crystal; space group; case; experimental value; functional; remark; result
trigonal Ru2RhNi; #156; -; -; DFT-LDA; -; "density of states within about 0.2 eV of the Fermi level 1.279 states/eV per atom; mean Fermi velocity 3.210 10⁵ m/s"
MgHg2ZnO4; Pmmm; at 16 GPa; -; r2SCAN meta-GGA; -; density of states within about 0.2 eV of the Fermi level 0.118 states/eV per atom
hexagonal Li6CuAl; #187; -; -; DFT (PBEsol); -; density of states within about 0.2 eV of the Fermi level 0.383 states/eV per atom
monoclinic PtNi3GeSi3; #6; +1.5% shear strain between [010] and [100]; -; DFT (PBE); -; "density of states within about 0.2 eV of the Fermi level 0.336 states/eV per atom; energy relative to the unstrained cell 0.998 meV/atom; shear stress 1.566 GPa"
tetragonal Cd3Al; #123; on the lattice of Ga3Al; -; SCAN; -; density of states within about 0.2 eV of the Fermi level 0.339 states/eV per atom
TaMoTe4; -; ultrathin sheet; -; DFT (PBEsol); -; density of states within about 0.2 eV of the Fermi level 0.329 states/eV per atom
Au; Fm-3m; -; shear modulus = 28 GPa (fcc, polycrystal), Young's modulus = 78.5 GPa (fcc), C11 = 187 GPa (single crystal, 298 K), C12 = 162.98 GPa (single crystal, 296.5 K); RPBE; -; "density of states within about 0.2 eV of the Fermi level 0.297 states/eV per atom; mean Fermi velocity 13.19 10⁵ m/s; shear modulus (Hill average) 15.87 GPa; Young's modulus (Hill average) 45.61 GPa; elastic constant C11 134.0 GPa; elastic constant C12 114.8 GPa"
L12 yttrium trialuminide; #221; -; -; DFT-LDA; -; "density of states within about 0.2 eV of the Fermi level 0.296 states/eV per atom; mean Fermi velocity 8.119 10⁵ m/s; shear modulus (Hill average) 67.91 GPa; Young's modulus (Hill average) 160.7 GPa; elastic constant C11 172.1 GPa; elastic constant C12 40.94 GPa"
Ag6InSn; P4/mmm; -4.5% biaxial strain in the (001) plane; -; r2SCAN+D3(BJ); -; density of states within about 0.2 eV of the Fermi level 0.281 states/eV per atom
LaGa2; P6/mmm; +1.5% biaxial strain in the (0001) plane, other dimensions held; -; DFT (PBEsol); -; "density of states within about 0.2 eV of the Fermi level 0.558 states/eV per atom; mean Fermi velocity 4.559 10⁵ m/s; energy relative to the unstrained cell 6.445 meV/atom; mean in-plane stress, positive in tension 2.929 GPa"
crednerite (CuMnO2); -; -0.75% uniaxial strain along [010]; -; DFT (PBE); doubtful; "density of states within about 0.2 eV of the Fermi level 0.082 states/eV per atom; spin polarisation near the Fermi level 25.22 %"
hexagonal HfWN2; #187; +3% uniaxial strain along [1-100], other dimensions held; -; DFT (PBE); -; density of states within about 0.2 eV of the Fermi level 0.334 states/eV per atom
orthorhombic HfVSe4; #65; -; -; r2SCAN meta-GGA; -; "density of states within about 0.2 eV of the Fermi level 0.430 states/eV per atom; spin polarisation near the Fermi level 73.92 %; largest spin moment on one atom 1.658 μB"
hexagonal CaCdPb; #189; +2% uniaxial strain along [1-100]; -; DFT (PBEsol); -; "density of states within about 0.2 eV of the Fermi level 0.204 states/eV per atom; energy relative to the unstrained cell 1.656 meV/atom; uniaxial stress, positive in tension 1.004 GPa"
tetragonal molybdenum(IV) oxide; -; -; -; WC; doubtful; "density of states within about 0.2 eV of the Fermi level 0.427 states/eV per atom; spin polarisation near the Fermi level 39.74 %"
monoclinic PdNi3Pt2Si2; #6; on the lattice of PdNi3Ge2Si2; -; DFT (PBEsol); doubtful; density of states within about 0.2 eV of the Fermi level 0.352 states/eV per atom
LaNi4Cu; P-6m2; +1.5% uniaxial strain along [0001], other dimensions held; -; DFT (PBE); -; "density of states within about 0.2 eV of the Fermi level 0.945 states/eV per atom; spin polarisation near the Fermi level -31.54 %; largest spin moment on one atom 0.162 μB"
orthorhombic NiAl7; #65; -3% uniaxial strain along [100]; -; r2SCAN meta-GGA; -; density of states within about 0.2 eV of the Fermi level 0.376 states/eV per atom
Sr2TiMoO6; Fm-3m; -; -; DFT (PBEsol); -; density of states within about 0.2 eV of the Fermi level 0.313 states/eV per atom
orthorhombic VMnB; #69; -; -; r2SCAN meta-GGA; -; "density of states within about 0.2 eV of the Fermi level 0.724 states/eV per atom; spin polarisation near the Fermi level 23.61 %; largest spin moment on one atom 1.318 μB"
RuNi; P4/mmm; -1.5% uniaxial strain along [100]; -; r2SCAN meta-GGA; -; "density of states within about 0.2 eV of the Fermi level 1.231 states/eV per atom; mean Fermi velocity 4.033 10⁵ m/s; energy relative to the unstrained cell 2.540 meV/atom; uniaxial stress, positive in tension -4.426 GPa"
hexagonal CoZn; #187; -; -; DFT (PBE); -; "density of states within about 0.2 eV of the Fermi level 1.129 states/eV per atom; mean Fermi velocity 2.621 10⁵ m/s; spin polarisation near the Fermi level -67.07 %; largest spin moment on one atom 1.445 μB"
trigonal TiMo2CN2; #164; on the lattice of TiNb2CN2; -; DFT (PBEsol); -; "density of states within about 0.2 eV of the Fermi level 0.541 states/eV per atom; Drude plasma energy (mean over directions) 5.722 eV; Drude plasma energy (in the basal plane) 6.347 eV; Drude plasma energy (along c) 4.204 eV; resistivity times mean free path, ρλ (mean over directions) 8.021 10⁻¹⁶ Ω m²; resistivity times mean free path, ρλ (in the basal plane) 6.527 10⁻¹⁶ Ω m²"
orthorhombic CoNiGeSi; #47; at 12 GPa; -; rSCAN; -; "density of states within about 0.2 eV of the Fermi level 0.484 states/eV per atom; mean Fermi velocity 5.039 10⁵ m/s"
trigonal CaZn2AsBi; #156; -; -; DFT-LDA; -; density of states within about 0.2 eV of the Fermi level 0.069 states/eV per atom
B2 TiRu; -; -; -; DFT-LDA; -; "density of states within about 0.2 eV of the Fermi level 0.263 states/eV per atom; mean Fermi velocity 7.079 10⁵ m/s"
RuSn2; I4/mcm; -; -; DFT (PBE); -; density of states within about 0.2 eV of the Fermi level 0.661 states/eV per atom
rhombohedral VNbCN; #160; -; -; DFT (PBEsol); -; "density of states within about 0.2 eV of the Fermi level 0.417 states/eV per atom; mean Fermi velocity 4.670 10⁵ m/s; Drude plasma energy (mean over directions) 5.199 eV; Drude plasma energy (in the basal plane) 5.709 eV; Drude plasma energy (along c) 3.988 eV; resistivity times mean free path, ρλ (mean over directions) 9.201 10⁻¹⁶ Ω m²"
monoclinic Ni3Al4; #12; +0.5% uniaxial strain along [001]; -; DFT (PBE); -; "density of states within about 0.2 eV of the Fermi level 0.504 states/eV per atom; energy relative to the unstrained cell 0.036 meV/atom; uniaxial stress, positive in tension 0.227 GPa"
A15 Cr3Pt; -; started as Pm-3n; -; AM05; -; density of states within about 0.2 eV of the Fermi level 1.500 states/eV per atom
tetragonal IrPt3; #123; -; -; rev-vdW-DF2; -; density of states within about 0.2 eV of the Fermi level 1.655 states/eV per atom
1T-platinum(IV) selenide; #164; -4.5% biaxial strain in the (0001) plane; -; LDA+SOC; -; density of states within about 0.2 eV of the Fermi level 0.260 states/eV per atom